Computed values

PBE+D3(BJ) predicts that a 2D sheet of aluminum oxychloride (AlOCl) in Pmmn (2 layers thick) has a calculated smallest valence-to-conduction band gap at the same k-point of 5.994 eV. DFT-HSE06 predicts that Cd2 Hg1 S2 Se1 in P3m1 has a calculated smallest valence-to-conduction band gap at the same k-point of 0.853 eV. PBE+D3 gives a 2D sheet of As1 S1 Sb1 Te2 in R3m (3 layers thick) a calculated smallest valence-to-conduction band gap at the same k-point of 0.548 eV. DFT-PBEsol predicts that the (110) face of chalcopyrite cadmium germanium phosphide in I-42d (t_film = 6.1 Å) has a calculated smallest valence-to-conduction band gap at the same k-point of 0.558 eV. Experimentally, bulk CdGeP2 (chalcopyrite, I-42d) has a band gap of 1.8 eV (298 K).